formula & system & theory & remark & mean q$_B$(Gd) [e] & mean q$_B$(Zr) [e] & mean q$_B$(O) [e] \\
\hline
t-phase ZrO$_2$ (P42/nmc) with 12.5% Gd (cation-site basis) and 3.12% compensating O vacancies (O-site basis) & film constrained in plane to the (001) net of the polar phase, biaxially strained by +2%, own lowest-energy orientation, alloy modeled by one Zr$_{28}$Gd$_4$O$_{62}$ SQS & r2SCAN+rVV10 & the tetragonal cell is distorted, and is tetragonal only on average & 2.22 & 2.68 & -1.35 \\